formula & symmetry & case & theory & remark & result \\
\hline
pyrochlore Y$_{2}$Ru$_{2}$O$_{7}$ & - & neutral Y-site vacancy (VY), Y-rich regime & r²SCAN & - & ΔE$_{f}$ without atomic relaxation 11.72 eV; ΔM$_{tot}$ 1 μ_B \\
TiTaN$_{2}$ & P4/mmm & neutral N-site vacancy (VN), Wyck. 1b, frac. coords. 0 0 0.5, N-rich environment & r²SCAN & Another defect let the crystal relax to a form that is 3 meV per atom lower, so the crystal may be unstable, though in a metal so small a gain may come from the sampling of k-points & ΔE$_{f}$ without atomic relaxation 2.00 eV; ΔM$_{tot}$ 0.0 μ_B \\
ZrNi9In2 & R-3m & neutral In vacancy, In-rich & r²SCAN & - & ΔE$_{f}$ without atomic relaxation 2.12 eV; ΔM$_{tot}$ 0.8 μ_B \\
rhombohedral Bi & - & neutral single vacancy (VBi), Bi-rich regime & r2SCAN+rVV10 & - & ΔE$_{f}$ without atomic relaxation 1.75 eV \\
D03 Ta$_{3}$W & - & neutral W-site vacancy (VW), W-rich regime & r²SCAN & - & ΔE$_{f}$ without atomic relaxation 4.13 eV; ΔM$_{tot}$ 0.0 μ_B \\
Ca$_{2}$PO$_{3}$N & Pnma & neutral Ca-site vacancy (VCa), Ca-rich chemical potential, lattice site 4c, frac. coords. [0.16, 0.25, 0.58] & r²SCAN & - & ΔE$_{f}$ without atomic relaxation 8.70 eV; ΔM$_{tot}$ 2 μ_B \\
YNiGa4 & Cmcm & neutral Ni vacancy, Ni-rich & r²SCAN & - & ΔE$_{f}$ without atomic relaxation 1.58 eV; ΔM$_{tot}$ 0.0 μ_B \\
LaAsTe & Pnma & neutral Te-site vacancy (VTe), Te-rich regime & r2SCAN+rVV10 & - & ΔE$_{f}$ without atomic relaxation 3.42 eV; ΔM$_{tot}$ 0.0 μ_B \\
KTaP$_{2}$O$_{6}$(P$_{2}$O$_{7}$) & P2$_{1}$2$_{1}$2$_{1}$ & neutral O-site vacancy (VO), 4a site (0.15, 0.94, 0.09), O-rich conditions & r²SCAN & - & ΔE$_{f}$ without atomic relaxation 3.87 eV; ΔM$_{tot}$ 0.0 μ_B \\
Ga7AlO12 & P-1 & neutral Ga vacancy, site 2i at 0.41 0.41 0.8, Ga-rich & r²SCAN & - & ΔE$_{f}$ without atomic relaxation 10.29 eV; ΔM$_{tot}$ 1 μ_B \\
YP5 & P21/m & neutral Y vacancy, Y-rich & r²SCAN & - & ΔE$_{f}$ without atomic relaxation 7.41 eV \\
C$_{6}$H$_{8}$CoO$_{4}$ & C2/c & neutral O-site vacancy (VO), 8f position, fractional coordinates 0.1, 0.07, 0.97, oxygen-rich environment & r2SCAN+rVV10 & - & ΔE$_{f}$ without atomic relaxation 5.29 eV; ΔM$_{tot}$ 0.0 μ_B \\
V$_{6}$Si$_{5}$ & Ibam & neutral Si-site vacancy (v$_\text{Si}$), 4a site (0, 0, 0.25), Si-rich conditions & r²SCAN & - & ΔE$_{f}$ without atomic relaxation 2.93 eV; ΔM$_{tot}$ -0.9 μ_B \\
tetragonal AgInS$_{2}$ & - & neutral S-site vacancy (VS), S-rich regime & r²SCAN & - & ΔE$_{f}$ without atomic relaxation 3.16 eV; ΔM$_{tot}$ 0.0 μ_B \\
Ca3Ga2Si3O12 & Ia-3d & neutral O vacancy, O-rich & r²SCAN & - & ΔE$_{f}$ without atomic relaxation 6.42 eV; ΔM$_{tot}$ 0.0 μ_B \\
HfSiO4 & I41/amd & neutral O vacancy, O-rich & r²SCAN & - & ΔE$_{f}$ without atomic relaxation 6.58 eV; ΔM$_{tot}$ 0.0 μ_B \\
Pr3WO6(BO3) & P63 & neutral Pr vacancy, Pr-rich & r²SCAN & - & ΔE$_{f}$ without atomic relaxation 15.92 eV; change in net magnetisation with 4f moments omitted 1 μ_B \\
Mn$_{2}$CoSn & Imm2 & neutral Co-site vacancy (VCo), Co-rich regime & r²SCAN & - & ΔE$_{f}$ without atomic relaxation 0.64 eV; ΔM$_{tot}$ 1.2 μ_B \\
BaSrTa2O7 & Immm & neutral Sr vacancy, site 2d at 0.5 0 0.5, Sr-rich & r²SCAN & - & ΔE$_{f}$ without atomic relaxation 10.69 eV \\
BaAg$_{2}$Sn$_{2}$ & I4/mmm & neutral Ag-site vacancy (VAg), Ag-rich regime & r²SCAN & - & ΔE$_{f}$ without atomic relaxation 0.86 eV; ΔM$_{tot}$ 0.0 μ_B \\
Zr$_{2}$Au & I4/mmm & neutral Au-site vacancy (VAu), Au-rich regime & r²SCAN & - & ΔE$_{f}$ without atomic relaxation 2.17 eV; ΔM$_{tot}$ 0.0 μ_B \\
tetragonal WSi$_{2}$ & I4/mmm & neutral W-site vacancy (VW), W-rich regime & r²SCAN & - & ΔE$_{f}$ without atomic relaxation 3.41 eV; ΔM$_{tot}$ 0.0 μ_B \\
alpha-ZrSi & - & neutral Si-site vacancy (VSi), Si-rich regime & r²SCAN & - & ΔE$_{f}$ without atomic relaxation 3.01 eV \\
Gd$_{2}$SiO$_{5}$ & C2/c & neutral O-site vacancy (VO), 8f position, fractional coordinates 0.2, 0.14, 0.67, oxygen-rich environment & r²SCAN & - & ΔE$_{f}$ without atomic relaxation 6.47 eV; ΔM$_{tot}$ 0.0 μ_B \\